| Formula | Symmetry | measured | Functional | Result |
|---|---|---|---|---|
| AgBaSF | P4/nmm | - | DFT-r2SCAN | magnetic moment 0.00 μB/atom |
| iron oxyfluoride (FeOF) | P2_13 | - | r²SCAN+U | formation energy -2.02 eV/atom |
| alpha-zirconium monosilicide | - | formation enthalpy -37 kcal/mol, or -0.802 eV/atom (FeB type, 298 K) | DFT-r2SCAN | formation energy -0.98 eV/atom |
| LiLaSi2S6 | P1 | - | DFT-r2SCAN | formation energy -1.30 eV/atom |
| ScMgSi | Cmcm | - | DFT-r2SCAN | crystal density 2.79 g/cm3; atomisation energy per atom 3.90 eV/atom; electronic density of states at the Fermi level N(EF) 0.57 per eV per atom |
| KMnCrTe2 | P4_2/mmc | - | DFT-HSE06 | computed VBM–CBM gap 1.51 eV |
| Pd4Pt3Cu4 | C2/m | - | DFT (LDA) | atomic volume 13.3 Å^3/atom |
| VReB2 | Amm2 | - | DFT-r2SCAN | modulus of rigidity 220 GPa; modulus of elasticity in tension 543 GPa |